First-principles data

Sr₃SiO₅(101) covered by monoclinic HfO₂(11-1) by r2SCAN+rVV10 -> work of separation W_sep 2.14 J m⁻², minimum atom–atom distance between film and substrate 1.99 Å, dipole potential step across the interface 1.89 eV
P-3m1 CaI2(0001) on P63/mmc InSe(0001) by r2SCAN+rVV10 -> work of separation W_sep 0.155 J m⁻², minimum atom–atom distance between film and substrate 3.83 Å, dipole potential step across the interface -0.158 eV